Simulation summary

ordered W$_{0.5}$Mo$_{0.5}$O$_3$ [Fm$\bar{3}$m], +2% (001) biaxial strain by PBEsol+U → E(ε) − E(0) 17.27 meV per atom, ⟨σ$_∥$⟩ (tension positive) 10.57 GPa
1T-hafnium disulfide, -0.5% (0001) biaxial strain by PBE+D3(BJ) → E(ε) − E(0) 0.653 meV per atom, ⟨σ$_∥$⟩ (tension positive) -0.875 GPa
RuCuAl$_2$ [P4/mmm], under biaxial strain of -3% in the (100) plane, other dimensions fixed by PET-OMat-S (machine-learned potential) → E(ε) − E(0) 28.76 meV per atom, ⟨σ$_∥$⟩ (tension positive) -12.35 GPa
CoNiSi$_4$ [R$\bar{3}$m], [1$\bar{1}$00] axis strained uniaxially by +0.5% by GFN1-xTB (tight binding) → E(ε) − E(0) -0.194 meV per atom, longitudinal stress in uniaxial tension (+) or compression (−) -0.060 GPa